{"compound": "grumiplucite (Bi2HgS4)", "space_group": "C2/m", "system": "p-type conduction", "method": "r²SCAN + spin-orbit coupling", "remark": "The undoped crystal's own electrons and holes change the coefficient by 10 μV/K or more up to 10¹⁸ per cm³ at 900 K, and the second set's often at heavier doping and lower temperature too. Those values hang on the gap, and on giving electrons and holes the same relaxation time. r2SCAN usually makes a gap too narrow. HSE06 gives these bands a gap of 1.35 eV", "Seebeck coefficient at 300 K and a carrier concentration of 1e+18 cm⁻³ [μV/K]": 455, "Seebeck coefficient at 300 K and a carrier concentration of 1e+19 cm⁻³ [μV/K]": 265, "Seebeck coefficient at 300 K and a carrier concentration of 1e+20 cm⁻³ [μV/K]": 125, "Seebeck coefficient at 300 K and a carrier concentration of 1e+21 cm⁻³ [μV/K]": 83}
{"compound": "CuAuAl2O4", "space_group": "P-6m2", "system": "negative charge carriers (e⁻)", "method": "HSE06 + spin-orbit coupling", "Seebeck coefficient at 300 K and a carrier concentration of 1e+18 cm⁻³ [μV/K]": -480, "Seebeck coefficient at 300 K and a carrier concentration of 1e+19 cm⁻³ [μV/K]": -285, "Seebeck coefficient at 300 K and a carrier concentration of 1e+20 cm⁻³ [μV/K]": -115, "Seebeck coefficient at 300 K and a carrier concentration of 1e+21 cm⁻³ [μV/K]": -45}
{"compound": "orthorhombic Ag2SO4", "space_group": "Fddd", "system": "electrons", "method": "HSE06 + spin-orbit coupling", "Seebeck coefficient at 300 K and a carrier concentration of 1e+18 cm⁻³ [μV/K]": -399, "Seebeck coefficient at 300 K and a carrier concentration of 1e+19 cm⁻³ [μV/K]": -209, "Seebeck coefficient at 300 K and a carrier concentration of 1e+20 cm⁻³ [μV/K]": -66}
{"compound": "Mg2ScSbO6", "space_group": "R3", "system": "p-type conduction", "method": "r²SCAN + spin-orbit coupling", "Seebeck coefficient at 300 K and a carrier concentration of 1e+18 cm⁻³ [μV/K]": 799, "Seebeck coefficient at 300 K and a carrier concentration of 1e+19 cm⁻³ [μV/K]": 601, "Seebeck coefficient at 300 K and a carrier concentration of 1e+20 cm⁻³ [μV/K]": 403, "Seebeck coefficient at 300 K and a carrier concentration of 1e+21 cm⁻³ [μV/K]": 210}
{"compound": "In3(BF4)F2", "space_group": "Cmcm", "system": "negative charge carriers (e⁻)", "method": "r²SCAN + spin-orbit coupling", "Seebeck coefficient at 300 K and a carrier concentration of 1e+18 cm⁻³ [μV/K]": -552, "Seebeck coefficient at 300 K and a carrier concentration of 1e+19 cm⁻³ [μV/K]": -355, "Seebeck coefficient at 300 K and a carrier concentration of 1e+20 cm⁻³ [μV/K]": -168, "Seebeck coefficient at 300 K and a carrier concentration of 1e+21 cm⁻³ [μV/K]": -50}
{"compound": "Cu2HgSiTe2S2", "space_group": "C2", "system": "negative charge carriers (e⁻)", "method": "HSE06 + spin-orbit coupling", "Seebeck coefficient at 300 K and a carrier concentration of 1e+18 cm⁻³ [μV/K]": -254, "Seebeck coefficient at 300 K and a carrier concentration of 1e+19 cm⁻³ [μV/K]": -102, "Seebeck coefficient at 300 K and a carrier concentration of 1e+20 cm⁻³ [μV/K]": -64}
{"compound": "AgIn5Te8", "space_group": "P-42m", "system": "holes", "method": "HSE06 + spin-orbit coupling", "Seebeck coefficient at 300 K and a carrier concentration of 1e+18 cm⁻³ [μV/K]": 366, "Seebeck coefficient at 300 K and a carrier concentration of 1e+19 cm⁻³ [μV/K]": 197, "Seebeck coefficient at 300 K and a carrier concentration of 1e+20 cm⁻³ [μV/K]": 120, "Seebeck coefficient at 300 K and a carrier concentration of 1e+21 cm⁻³ [μV/K]": 70}
{"compound": "yttrium borate", "space_group": "Cmcm", "system": "negative charge carriers (e⁻)", "method": "HSE06 + spin-orbit coupling", "Seebeck coefficient at 300 K and a carrier concentration of 1e+18 cm⁻³ [μV/K]": -653, "Seebeck coefficient at 300 K and a carrier concentration of 1e+19 cm⁻³ [μV/K]": -455, "Seebeck coefficient at 300 K and a carrier concentration of 1e+20 cm⁻³ [μV/K]": -257, "Seebeck coefficient at 300 K and a carrier concentration of 1e+21 cm⁻³ [μV/K]": -79}
{"compound": "rhombohedral bismuth triiodide", "system": "p-type conduction", "method": "r²SCAN + spin-orbit coupling", "Seebeck coefficient at 300 K and a carrier concentration of 1e+18 cm⁻³ [μV/K]": 673, "Seebeck coefficient at 300 K and a carrier concentration of 1e+19 cm⁻³ [μV/K]": 475, "Seebeck coefficient at 300 K and a carrier concentration of 1e+20 cm⁻³ [μV/K]": 278, "Seebeck coefficient at 300 K and a carrier concentration of 1e+21 cm⁻³ [μV/K]": 86}
{"compound": "BaGeTeO6", "space_group": "P312", "system": "p-type conduction", "method": "HSE06 + spin-orbit coupling", "Seebeck coefficient at 300 K and a carrier concentration of 1e+18 cm⁻³ [μV/K]": 774, "Seebeck coefficient at 300 K and a carrier concentration of 1e+19 cm⁻³ [μV/K]": 575, "Seebeck coefficient at 300 K and a carrier concentration of 1e+20 cm⁻³ [μV/K]": 378, "Seebeck coefficient at 300 K and a carrier concentration of 1e+21 cm⁻³ [μV/K]": 186}
{"compound": "Mg2Cd2TeSe3", "space_group": "C2", "system": "holes", "method": "r²SCAN + spin-orbit coupling", "Seebeck coefficient at 300 K and a carrier concentration of 1e+18 cm⁻³ [μV/K]": 529, "Seebeck coefficient at 300 K and a carrier concentration of 1e+19 cm⁻³ [μV/K]": 336, "Seebeck coefficient at 300 K and a carrier concentration of 1e+20 cm⁻³ [μV/K]": 170, "Seebeck coefficient at 300 K and a carrier concentration of 1e+21 cm⁻³ [μV/K]": 62}
{"compound": "TiCoBi", "space_group": "F-43m", "system": "p-type conduction", "method": "r²SCAN + spin-orbit coupling", "remark": "The undoped crystal's own electrons and holes change the coefficient by 10 μV/K or more up to 10¹⁹ per cm³ at 900 K, and the second set's often at heavier doping and lower temperature too. Those values hang on the gap, and on giving electrons and holes the same relaxation time. HSE06 gives these bands a gap of 1.10 eV", "Seebeck coefficient at 300 K and a carrier concentration of 1e+18 cm⁻³ [μV/K]": 620, "Seebeck coefficient at 300 K and a carrier concentration of 1e+19 cm⁻³ [μV/K]": 423, "Seebeck coefficient at 300 K and a carrier concentration of 1e+20 cm⁻³ [μV/K]": 237, "Seebeck coefficient at 300 K and a carrier concentration of 1e+21 cm⁻³ [μV/K]": 118}
{"compound": "low-barium disilicate", "system": "p-type conduction", "method": "HSE06 + spin-orbit coupling", "Seebeck coefficient at 300 K and a carrier concentration of 1e+18 cm⁻³ [μV/K]": 752, "Seebeck coefficient at 300 K and a carrier concentration of 1e+19 cm⁻³ [μV/K]": 553, "Seebeck coefficient at 300 K and a carrier concentration of 1e+20 cm⁻³ [μV/K]": 357, "Seebeck coefficient at 300 K and a carrier concentration of 1e+21 cm⁻³ [μV/K]": 174}
{"compound": "CaMg2Bi2", "space_group": "P-3m1", "system": "p-type conduction", "method": "HSE06 + spin-orbit coupling", "Seebeck coefficient at 300 K and a carrier concentration of 1e+18 cm⁻³ [μV/K]": 313, "Seebeck coefficient at 300 K and a carrier concentration of 1e+19 cm⁻³ [μV/K]": 155, "Seebeck coefficient at 300 K and a carrier concentration of 1e+20 cm⁻³ [μV/K]": 62}
{"compound": "In2HfS3", "space_group": "P21/m", "system": "holes", "method": "HSE06 + spin-orbit coupling", "Seebeck coefficient at 300 K and a carrier concentration of 1e+18 cm⁻³ [μV/K]": 68, "Seebeck coefficient at 300 K and a carrier concentration of 1e+19 cm⁻³ [μV/K]": 222, "Seebeck coefficient at 300 K and a carrier concentration of 1e+20 cm⁻³ [μV/K]": 78}
{"compound": "P2Te2O9", "space_group": "Cc", "system": "p-type conduction", "method": "r²SCAN + spin-orbit coupling", "Seebeck coefficient at 300 K and a carrier concentration of 1e+18 cm⁻³ [μV/K]": 651, "Seebeck coefficient at 300 K and a carrier concentration of 1e+19 cm⁻³ [μV/K]": 453, "Seebeck coefficient at 300 K and a carrier concentration of 1e+20 cm⁻³ [μV/K]": 262, "Seebeck coefficient at 300 K and a carrier concentration of 1e+21 cm⁻³ [μV/K]": 102}
{"compound": "BaThBr6", "space_group": "Pmma", "system": "electrons", "method": "HSE06 + spin-orbit coupling", "Seebeck coefficient at 300 K and a carrier concentration of 1e+18 cm⁻³ [μV/K]": -545, "Seebeck coefficient at 300 K and a carrier concentration of 1e+19 cm⁻³ [μV/K]": -348, "Seebeck coefficient at 300 K and a carrier concentration of 1e+20 cm⁻³ [μV/K]": -167}
{"compound": "antifluorite rubidium monoxide", "system": "negative charge carriers (e⁻)", "method": "r²SCAN + spin-orbit coupling", "Seebeck coefficient at 300 K and a carrier concentration of 1e+18 cm⁻³ [μV/K]": -365, "Seebeck coefficient at 300 K and a carrier concentration of 1e+19 cm⁻³ [μV/K]": -178, "Seebeck coefficient at 300 K and a carrier concentration of 1e+20 cm⁻³ [μV/K]": -52}
{"compound": "Ag2CdGeS4", "space_group": "Pna21", "system": "electrons", "method": "HSE06 + spin-orbit coupling", "Seebeck coefficient at 300 K and a carrier concentration of 1e+18 cm⁻³ [μV/K]": -283, "Seebeck coefficient at 300 K and a carrier concentration of 1e+19 cm⁻³ [μV/K]": -114, "Seebeck coefficient at 300 K and a carrier concentration of 1e+20 cm⁻³ [μV/K]": -31}
{"compound": "Ba2Ti7O16", "space_group": "R-3", "system": "holes", "method": "HSE06 + spin-orbit coupling", "Seebeck coefficient at 300 K and a carrier concentration of 1e+18 cm⁻³ [μV/K]": 762, "Seebeck coefficient at 300 K and a carrier concentration of 1e+19 cm⁻³ [μV/K]": 564, "Seebeck coefficient at 300 K and a carrier concentration of 1e+20 cm⁻³ [μV/K]": 366, "Seebeck coefficient at 300 K and a carrier concentration of 1e+21 cm⁻³ [μV/K]": 169}
{"compound": "BiInWO6", "space_group": "P-31c", "system": "negative charge carriers (e⁻)", "method": "HSE06 + spin-orbit coupling", "Seebeck coefficient at 300 K and a carrier concentration of 1e+18 cm⁻³ [μV/K]": -524, "Seebeck coefficient at 300 K and a carrier concentration of 1e+19 cm⁻³ [μV/K]": -328, "Seebeck coefficient at 300 K and a carrier concentration of 1e+20 cm⁻³ [μV/K]": -148, "Seebeck coefficient at 300 K and a carrier concentration of 1e+21 cm⁻³ [μV/K]": -41}
{"compound": "Ba2MgC6O6N6", "space_group": "R-3", "system": "p-type conduction", "method": "HSE06 + spin-orbit coupling", "remark": "The holes are so heavy that they may hop rather than move in bands, which the calculation assumes", "Seebeck coefficient at 300 K and a carrier concentration of 1e+18 cm⁻³ [μV/K]": 779, "Seebeck coefficient at 300 K and a carrier concentration of 1e+19 cm⁻³ [μV/K]": 580, "Seebeck coefficient at 300 K and a carrier concentration of 1e+20 cm⁻³ [μV/K]": 382, "Seebeck coefficient at 300 K and a carrier concentration of 1e+21 cm⁻³ [μV/K]": 182}
{"compound": "BaCuP", "space_group": "P63/mmc", "system": "negative charge carriers (e⁻)", "method": "HSE06 + spin-orbit coupling", "Seebeck coefficient at 300 K and a carrier concentration of 1e+18 cm⁻³ [μV/K]": 1, "Seebeck coefficient at 300 K and a carrier concentration of 1e+19 cm⁻³ [μV/K]": -59, "Seebeck coefficient at 300 K and a carrier concentration of 1e+20 cm⁻³ [μV/K]": -97, "Seebeck coefficient at 300 K and a carrier concentration of 1e+21 cm⁻³ [μV/K]": -28}
{"compound": "C2H5KN3O3PS2", "space_group": "P-1", "system": "negative charge carriers (e⁻)", "method": "HSE06 + spin-orbit coupling", "remark": "The electrons are so heavy that they may hop rather than move in bands, which the calculation assumes", "Seebeck coefficient at 300 K and a carrier concentration of 1e+18 cm⁻³ [μV/K]": -673, "Seebeck coefficient at 300 K and a carrier concentration of 1e+19 cm⁻³ [μV/K]": -474, "Seebeck coefficient at 300 K and a carrier concentration of 1e+20 cm⁻³ [μV/K]": -277, "Seebeck coefficient at 300 K and a carrier concentration of 1e+21 cm⁻³ [μV/K]": -86}